First-principles data

1. U2N2Te in I4/mmm, +1.8% shear strain between [100] and [001]: PBEsol average nearest-neighbor distance ⟨d_NN⟩ 2.443 Å, shortest bond length from U to its first coordination sphere 2.228 Å, longest U–X distance (X = first-shell neighbor) 2.231 Å
2. InSnS3 in C2/m, monoclinic, at the lattice parameters of InGeS3: r2SCAN+D3(BJ) average nearest-neighbor distance ⟨d_NN⟩ 2.433 Å, mean distance d_avg of the 4 nearest atoms from the Sn site 2.386 Å
3. GdFeO3-type SRO, sheared by +1.5% between the [100] and [010] axes: r²SCAN average nearest-neighbor distance ⟨d_NN⟩ 2.085 Å, shortest bond length from O to its first coordination sphere 1.981 Å, longest O–X distance (X = first-shell neighbor) 1.991 Å
4. Zr3In2 in R-3m, rhombohedral, at the lattice parameters of Ti3In2: r²SCAN average nearest-neighbor distance ⟨d_NN⟩ 2.846 Å, average Zr-site bond length (first coordination sphere) 3.065 Å
5. Tm3PbB in Pm-3m, cubic, at the lattice parameters of Tm3PbC: PBEsol average nearest-neighbor distance ⟨d_NN⟩ 2.611 Å, mean distance d_avg of the 6 nearest atoms from the B site 2.411 Å
6. D019 Ti3Sn in P63/mmc, +2% biaxial strain in the (0001) plane, other dimensions held: r²SCAN average nearest-neighbor distance ⟨d_NN⟩ 2.935 Å, shortest bond length from Ti to its first coordination sphere 2.927 Å, longest Ti–X distance (X = first-shell neighbor) 3.051 Å
7. Sr2ZrBiO6 in P21/c, +1.5% uniaxial strain along [010], other dimensions held: r²SCAN average nearest-neighbor distance ⟨d_NN⟩ 2.203 Å, shortest bond length from Sr to its first coordination sphere 2.520 Å, longest Sr–X distance (X = first-shell neighbor) 2.985 Å
8. CrMoPt2Ni12 in Cmmm, orthorhombic, sheared by +3% between the [001] and [010] axes: PBEsol average nearest-neighbor distance ⟨d_NN⟩ 2.461 Å, shortest bond length from Cr to its first coordination sphere 2.480 Å, longest Cr–X distance (X = first-shell neighbor) 2.564 Å
9. HfCo2Sn in Fm-3m, cubic, at the lattice parameters of TiCo2Sn: PBEsol average nearest-neighbor distance ⟨d_NN⟩ 2.601 Å, mean distance d_avg of the 8 nearest atoms from the Hf site 2.601 Å
10. HfMoSn2Se8 in C2/m, monoclinic, -2.25% (010) biaxial strain, out-of-plane dimension fixed: r2SCAN+rVV10 average nearest-neighbor distance ⟨d_NN⟩ 2.616 Å, shortest bond length from Mo to its first coordination sphere 2.585 Å, longest Mo–X distance (X = first-shell neighbor) 2.592 Å
11. HfZr3Sb2P2 in P3m1, -1.5% biaxial strain in the (10-10) plane, other dimensions held: r²SCAN average nearest-neighbor distance ⟨d_NN⟩ 2.655 Å, shortest bond length from P to its first coordination sphere 2.554 Å, longest P–X distance (X = first-shell neighbor) 2.596 Å
12. silica (SiO2) in Cc, monoclinic, sheared by +1.5% between the [010] and [001] axes: HSE06 average nearest-neighbor distance ⟨d_NN⟩ 1.605 Å, shortest bond length from Si to its first coordination sphere 1.602 Å, longest Si–X distance (X = first-shell neighbor) 1.611 Å